Computed values

Within HSE06, BaCaCdAs2 in Cmc21 is found to have a calculated band gap of 1.3 eV.

SrPdNiAl5 in Imm2 was studied in r²SCAN+rVV10, where its density of states within about 0.2 eV of the Fermi level equals 0.310 states/eV per atom.

Within r²SCAN, Hg_Ag in Ag3AsO4 in P-43n (8.33% Hg) is found to have a density of states within about 0.4 eV of the Fermi level of 0.065 states/eV per atom.

HfZrIrNi in F-43m was studied in GGA-PBEsol, where its volume equals 17 Å³ per atom.

Within HSE06+D3, IrTe6I3 in R-3c is found to have a lattice constant a of 15.58 Å and a lattice constant c of 9.913 Å.

Within r²SCAN, Zr_Hf⁰ in HfZr5N6 in P-6m2 (48-atom cell, from the pure elements) is found to have a formation energy of -0.1 eV.

Within HSEsol, Hg3SSe2(010) surface in Cc (12.8 Å film) (remark: doubtful: it includes the strain energy of another functional's geometry) is found to have a surface energy of 0.2 J/m².

Within r²SCAN+SOC, Ge_Ga in SrMgZnGa2 in I-4m2 (1 in 10) is found to have a density of states within about 0.4 eV of the Fermi level of 0.355 states/eV per atom.

Sb_As in BaRh2SnAs in I4mm (1 in 5) was studied in GGA-PBEsol, where its density of states within about 0.4 eV of the Fermi level equals 0.522 states/eV per atom.

A neutral Na-on-Tl antisite (next to 4 K, 2 Na and 6 Tl) in K8Na3Tl13 in R-3m (24-atom cell) was studied in r²SCAN, where its mean outward shift of the defect site's first shell of neighbours equals 0.071 Å and its largest shift of a host atom equals 0.148 Å.

LaRu2SiAs in I4mm was studied in PET-OMAD-S (machine-learned potential), where its shear modulus (Hill average) equals 71.85 GPa, its Young's modulus (Hill average) equals 181.9 GPa, its elastic constant C11 equals 236.8 GPa, its elastic constant C12 equals 125.4 GPa, its elastic constant C13 equals 76.24 GPa and its elastic constant C33 equals 171.0 GPa.

ScNiZn4 in Pmma was studied in WC, where its density of states within about 0.4 eV of the Fermi level equals 0.490 states/eV per atom.

Within HSE06, BaIrRh2In4(10-10) surface in R-3m (5.2 Å film) is found to have a calculated band gap of 0.0 eV.

Ti2PdSi2(100) surface in P4/mbm (12.4 Å film) was studied in r²SCAN, where its work function equals 3.7 eV.

The (100) surface of Pt7Ni4 in P-1 (13.6 Å film) was studied in BEEF-vdW, where its work function equals 5.5 eV.

Pb2CdSn2S5(11-20) surface in R-3m (4.1 Å film) was studied in HSE03, where its ionization energy equals 5.2 eV.

Al_Mg (site 1 of 2) in Mg2La in P63/mmc (1 in 24) was studied in r²SCAN, where its lattice constant a equals 6.211 Å, its lattice constant c equals 10.07 Å, its mean distance from the doped site to its 6 nearest neighbours equals 3.073 Å and its change in volume per atom equals -1.129 %.

Within r²SCAN+D3(BJ), a neutral Te vacancy (site 2 of 2) in Mo4SSe5Te2 in P3m1 (36-atom cell) is found to have a mean outward shift of the defect site's first shell of neighbours of -0.013 Å and a largest shift of a host atom of 0.029 Å.

Within HSE03, In_Ga (next to 4 As) in Ga3Al3P4As2 in P-4m2 (1 in 12) is found to have a calculated widest gap near the Fermi level of 1.880 eV and a calculated gap between filled and empty levels of 1.880 eV.

Within r²SCAN, In_i⁰ in YIn3Te4 in R-3m (32-atom cell) is found to have a density of states within about 0.4 eV of the Fermi level of 0.301 states/eV per atom.

Al11RhO18 in Cm (close pair) was studied in GGA-PBEsol, where its interaction energy of the pair (negative for attraction) equals 0.103 eV.

Within HSE06, TiRuP in P-62m is found to have a calculated band gap of 0.0 eV. As measured, TiRuP (P-62m) has a band gap of 0 eV (C22 (Fe2P type), a metal, no gap).

Within r²SCAN, HfNbTa2C4 in P-1 is found to have a volume of 11 Å³ per atom.

Within HISS, BaPd2SnSb in P21/m (remark: doubtful) is found to have a density of states within about 0.2 eV of the Fermi level of 0.354 states/eV per atom.

A 2D sheet of tolbachite (CuCl2) (2 layers) was studied in LDA, where its magnetic moment equals 0.3 μB per atom.

Within GGA-PBEsol, Ag17Cu3 in P1 (remark: doubtful) is found to have a density of states within about 0.4 eV of the Fermi level of 0.246 states/eV per atom.

Within rVV10, Mn_Mg (site 1 of 4) in Ca3Mg8La in R3m (1 in 32) is found to have a density of states within about 0.4 eV of the Fermi level of 0.781 states/eV per atom, a spin polarisation near the Fermi level of -4.65 %, a net spin moment of the cell of 3.715 μB and a largest spin moment on one atom of 3.689 μB.

A sheet of NbPtS2Se2 in Pm (5 layers) was studied in HSEsol (remark: doubtful), where its work function equals 5.2 eV.

CoAg3Zn4 in P4/mmm was studied in GGA-PBEsol, where its bulk modulus equals 125 GPa.

Cd_Al (site 2 of 3) in ScIn2Al3N6 in Cm (1 in 9) was studied in vdW-DF-cx, where its net spin moment of the cell equals 0.909 μB and its largest spin moment on one atom equals 0.229 μB.

Within HISS, monoclinic Y2O3 in C2/m is found to have a calculated smallest direct gap of 6.659 eV. Measurements on Y2O3 (Ia-3) find a band gap of 5.6 eV (approximate).

V_Hf⁰ (site 1 of 2) in Hf6C5O in C2/m (36-atom cell) was studied in r²SCAN+SOC, where its density of states within about 0.4 eV of the Fermi level equals 0.150 states/eV per atom.